Calculated properties

formula  symmetry  system  functional  remark  result
TeSe3O  P1, triclinic  -  r²SCAN + spin-orbit coupling  The undoped crystal's own electrons and holes change the coefficient by 10 μV/K or more up to 10¹⁸ per cm³ at 900 K, and the second set's often at heavier doping and lower temperature too. Those values hang on the gap, and on giving electrons and holes the same relaxation time. r2SCAN usually makes a gap too narrow. HSE06 gives these bands a gap of 1.70 eV  number density of carriers of each sign without doping at 600 K 9e+14 per cm³; number density of carriers of each sign without doping at 900 K 1.1e+17 per cm³
GdCrO3  Pnma  -  r²SCAN+U and HSE06  -  high-frequency dielectric constant 4.75; vibrational part of the static dielectric constant 12.2; refractive index 2.18; optical birefringence 0.028; sub-bandgap reflectance 0.138; electronic polarisability 7.42 Å³ per formula unit
MnMg2CaSe4  I4/mmm, tetragonal  at 300 K  r2SCAN meta-GGA  -  lattice thermal conductivity 2.6 W/(m·K); kL (no isotope scattering) 2.7 W/(m·K); κ_lat (grain size 100 nm) 1.8 W/(m·K); lattice thermal diffusivity (D_lat) 1.5 mm²/s; volumetric specific heat at constant volume 1.80 MJ/(m³ K); heat-capacity-weighted relative anharmonic linewidth (% of phonon frequency) 6.4
3C-barium ruthenium trioxide  -  at 600 K  r2SCAN meta-GGA  -  median mean free path of heat-carrying phonons 5.6 nm; median velocity of the phonons responsible for heat conduction 3.2 km/s; median lifetime of heat-carrying phonons 2.5 ps
Nb3B2  P4/mbm, tetragonal  -  r2SCAN meta-GGA  -  rms displacement of Nb along c at 298 K 0.046 angstrom; root-mean-square displacement of niobium perpendicular to the c axis at 298 K 0.046 angstrom; rms displacement of B along c at 298 K 0.065 angstrom; root-mean-square displacement of boron perpendicular to the c axis at 298 K 0.064 angstrom
Bi2Ca2Sr2O  I4/mmm, tetragonal  -  r²SCAN + spin-orbit coupling  The undoped crystal's own electrons and holes change the coefficient by 10 μV/K or more up to 10¹⁸ per cm³ at 900 K, and the second set's often at heavier doping and lower temperature too. Those values hang on the gap, and on giving electrons and holes the same relaxation time. r2SCAN usually makes a gap too narrow. HSE06 gives these bands a gap of 0.76 eV  intrinsic conductivity per unit relaxation time (σ/τ) at room temperature 8.7e-06 ×10¹⁸ per Ω m s; intrinsic conductivity per unit relaxation time (σ/τ) at T = 600 K 0.0088 ×10¹⁸ per Ω m s; intrinsic conductivity per unit relaxation time (σ/τ) at T = 900 K 0.11 ×10¹⁸ per Ω m s
Pd2B  Pnnm  -  r2SCAN meta-GGA  -  formation energy -0.28 eV per atom
CrB-type niobium monoboride  Cmcm, orthorhombic  -  r2SCAN meta-GGA  -  resistivity temperature coefficient α at room temperature 0.46 % per K; resistivity ρ at T = 77 K 0.62 micro-ohm cm; electrical resistivity ρ at room temperature of a 8 nm wire oriented along the most favourable of the three axes 24 micro-ohm cm; electronic mean free path λ at room temperature weighted by contribution to the current 16 nm; Drude lifetime τD at room temperature 21 fs; κel at room temperature from the Wiedemann–Franz relation 76 W/(m·K)
indium oxide bromide (InOBr)  Pmmn, orthorhombic  -  r²SCAN+rVV10  -  √⟨u²⟩ per Cartesian component for In at 298 K 0.089 angstrom; √⟨u²⟩ per Cartesian component for O at 298 K 0.094 angstrom; √⟨u²⟩ per Cartesian component for Br at 298 K 0.143 angstrom
HgAg2SiTe4  I-42m, tetragonal  -  r²SCAN+rVV10  -  average on-site IFC (Ag) 57 N/m; average on-site IFC (Hg) 52 N/m; average on-site IFC (Si) 167 N/m; average on-site IFC (Te) 115 N/m
SnGeSe2  Pmc21  -  r²SCAN and r²SCAN+rVV10  signs depend on the cell's orientation  electronic contribution to the electro-optic coefficient r33 -0.09 pm/V; electronic contribution to the electro-optic coefficient r42 -0.69 pm/V; electronic contribution to the electro-optic coefficient r23 -0.73 pm/V; electronic contribution to the electro-optic coefficient r13 -0.45 pm/V; electronic contribution to the electro-optic coefficient r51 -0.47 pm/V
AuBaO2  C2/m, monoclinic  at 600 K  r2SCAN meta-GGA  -  wavenumber below which modes carry 50% of the heat in a polycrystal with 100 nm grains 63 cm⁻¹; wavenumber below which modes carry 90% of the heat in a polycrystal with 100 nm grains 349 cm⁻¹
Ga2Se2S  Cc  at 600 K  r2SCAN meta-GGA  -  cubic-to-harmonic force ratio in percent at classical thermal displacements 25; four-phonon scattering as a percentage of all scattering of heat-carrying phonons 18; percentage of κ_lat carried by phonon coherences 5
Na5Eu4Si4O16F  I-4  -  r2SCAN meta-GGA  -  √⟨u²⟩ per Cartesian component for Na at 298 K 0.144 angstrom; √⟨u²⟩ per Cartesian component for Eu at 298 K 0.071 angstrom; √⟨u²⟩ per Cartesian component for Si at 298 K 0.070 angstrom; √⟨u²⟩ per Cartesian component for O at 298 K 0.101 angstrom; √⟨u²⟩ per Cartesian component for F at 298 K 0.117 angstrom
AlTm  Pbcm, orthorhombic  -  r2SCAN meta-GGA  -  phonon energy at 50% accumulation of the 77 K electrical resistivity 10 meV
SrZnSnP2O8  P-1, triclinic  -  HSE06 hybrid DFT  -  high-frequency dielectric constant 2.98; refractive index 1.73; optical birefringence 0.063; sub-bandgap reflectance 0.071; electronic polarisability 17.7 Å³ per formula unit
EuSbO4  P21/c  at 300 K  r2SCAN meta-GGA  -  wavenumber below which vibrational modes carry 50% of the heat current 56 cm⁻¹; wavenumber below which vibrational modes carry 90% of the heat current 171 cm⁻¹
Pd13Te3  Fd-3m  -  r2SCAN meta-GGA  -  pressure coefficient dω/dp of the highest optical phonon 2.1 cm-1/GPa; γi of the highest-frequency mode 1.51; smallest Gruneisen parameter of phonon modes at 50 cm-1 and above 1.51; bulk modulus 148 GPa
CuSrSbTe3  P2_1/m, monoclinic  -  HSE06 + spin-orbit coupling  -  intrinsic Seebeck coefficient at 600 K with DOS scattering -695 uV/K; intrinsic Seebeck coefficient at 900 K with DOS scattering -442 uV/K
Al5P3Se3  Pmm2, orthorhombic  -  r2SCAN meta-GGA  -  frequency of the highest phonon mode 487 cm⁻¹; highest longitudinal-optic mode frequency at the Brillouin zone centre 486 cm⁻¹; phonon band center 264 cm⁻¹; Debye characteristic temperature from the first moment of the phonon spectrum 506 K; width of the widest forbidden frequency range between phonon bands 0 cm⁻¹; ZPVE 49.1 meV/atom
LiNbO3-type zinc metagermanate  R3c, rhombohedral  O 1s level, reference: IrO2, in space group 136  r2SCAN meta-GGA  -  VBM-referenced binding energy (BE) 528.82 eV; BE shift -1.18 eV; initial-state shift -2.85 eV; relaxation contribution to the binding energy shift 1.68 eV
VMg3O4  P2/c, monoclinic  -  r²SCAN+U and HSE06  -  wavenumber of the most intense infrared band 411 cm⁻¹; intensity of the strongest IR band 1067 km/mol; ΣI_IR 4654 km/mol; highest longitudinal-optic (LO) polar mode frequency 705 cm⁻¹
melilite-type ZnSr2Ge2OS6  -  at 600 K  r2SCAN meta-GGA  -  a-axis lattice thermal conductivity 1.1 W/(m·K); lattice thermal conductivity along the b axis 1.1 W/(m·K); lattice thermal conductivity along the c axis 1.0 W/(m·K)
Mg2ZnN2  C2/m  electrons  r²SCAN + spin-orbit coupling  The undoped crystal's own electrons and holes change the coefficient by 10 μV/K or more up to 10¹⁸ per cm³ at 900 K, and the second set's often at heavier doping and lower temperature too. Those values hang on the gap, and on giving electrons and holes the same relaxation time. r2SCAN usually makes a gap too narrow. HSE06 gives these bands a gap of 1.71 eV  Seebeck coefficient at 600 K and a carrier concentration of 1e+18 cm⁻³ -395 uV/K; Seebeck coefficient at 600 K and a carrier concentration of 1e+19 cm⁻³ -206 uV/K; Seebeck coefficient at 600 K and a carrier concentration of 1e+20 cm⁻³ -70 uV/K
Mo2TaO6  P4_2nm, tetragonal  -  r²SCAN+U and HSE06  has imaginary modes  high-frequency dielectric constant 7.76; refractive index 2.79; optical birefringence 0.105; sub-bandgap reflectance 0.222; electronic polarisability 17.6 Å³ per formula unit; highest longitudinal-optic (LO) polar mode frequency 797 cm⁻¹
AlSr3Sb3  Cmce, orthorhombic  at 600 K  r²SCAN+rVV10  -  cubic-to-harmonic force ratio in percent at classical thermal displacements 28; four-phonon scattering as a percentage of all scattering of heat-carrying phonons 12; percentage of κ_lat carried by phonon coherences 23
SrAl2S4  Cccm  at 600 K  r2SCAN meta-GGA  -  median mean free path of heat-carrying phonons 6.3 nm; median velocity of the phonons responsible for heat conduction 2.9 km/s; median lifetime of heat-carrying phonons 2.2 ps
AuLaO  P4/nmm, tetragonal  -  HSE06 hybrid DFT  -  high-frequency dielectric constant 13.9; refractive index 3.73; optical birefringence 1.433; sub-bandgap reflectance 0.334; electronic polarisability 12.0 Å³ per formula unit
Ba2BN2F  Pnma, orthorhombic  conduction electrons  r²SCAN + spin-orbit coupling  -  peak relaxation-time-normalized power factor at room temperature with S at least 100 μV K⁻¹ in absolute value 13 ×10¹⁰ W/(m K² s)
Ca2Si5N8  Cc, monoclinic  -  r2SCAN meta-GGA  -  cell volume per atom 12.0 Å^3/atom
KBaFeO3  Cmce  -  r²SCAN+U  -  average frequency weighted by the K partial VDOS 114 cm⁻¹; average frequency weighted by the Ba partial VDOS 101 cm⁻¹; average frequency weighted by the Fe partial VDOS 283 cm⁻¹; average frequency weighted by the O partial VDOS 342 cm⁻¹
Bi2Sn5S8  P-3m1  holes  HSE06 + spin-orbit coupling  -  Seebeck coefficient at 900 K and a carrier concentration of 1e+18 cm⁻³ 67 uV/K; Seebeck coefficient at 900 K and a carrier concentration of 1e+19 cm⁻³ 73 uV/K; Seebeck coefficient at 900 K and a carrier concentration of 1e+20 cm⁻³ 107 uV/K; Seebeck coefficient at 900 K and a carrier concentration of 1e+21 cm⁻³ 54 uV/K